First-principles data

Q: What does DFT-r2SCAN give for LaV47N24 in Cm?
A: The crystal density is 6.27 g/cm^3, the energy relative to competing phases is 68 meV atom⁻¹, the cohesive energy of the solid is 5.72 eV/atom and the total density of states (TDOS) at EF is 0.53 per eV per atom.

Task: estimate the DFT-r2SCAN result for HfMnNi6 in Fm-3m.
Answer: crystal density 10.18 g/cm^3, energy relative to competing phases 69 meV atom⁻¹, cohesive energy of the solid 4.97 eV/atom and total density of states (TDOS) at EF 0.48 per eV per atom

Q: What does DFT (LDA) give for Nb3AlC2 in P63/mmc?
A: The crystal density is 7.03 g/cm^3, the energy relative to competing phases is -11 meV atom⁻¹ and the total density of states (TDOS) at EF is 0.28 per eV per atom.

Task: estimate the DFT-r2SCAN result for Sn4GeTe4Se in R3m.
Answer: crystal density 6.11 g/cm^3, energy relative to competing phases 31 meV atom⁻¹ and cohesive energy of the solid 3.09 eV/atom

Q: What does DFT-r2SCAN give for AuCd5 in P-62m?
A: The crystal density is 10.35 g/cm^3, the energy relative to competing phases is 34 meV atom⁻¹, the cohesive energy of the solid is 1.54 eV/atom and the total density of states (TDOS) at EF is 0.26 per eV per atom.

Q: What does DFT-r2SCAN give for ordered Mn3Ge0.5Si0.5 in C2/m?
A: The crystal density is 6.75 g/cm^3, the energy relative to competing phases is 42 meV atom⁻¹, the cohesive energy of the solid is 3.67 eV/atom and the total density of states (TDOS) at EF is 0.61 per eV per atom.

Task: estimate the DFT-PBEsol result for Sc2TiPt3 in P4/mmm.
Answer: crystal density 11.94 g/cm^3, energy relative to competing phases 62 meV atom⁻¹ and total density of states (TDOS) at EF 0.81 per eV per atom

Q: What does r²SCAN+rVV10 give for CaPb2 in C2/m?
A: The crystal density is 8.60 g/cm^3, the energy relative to competing phases is 47 meV atom⁻¹, the cohesive energy of the solid is 3.25 eV/atom and the total density of states (TDOS) at EF is 0.47 per eV per atom.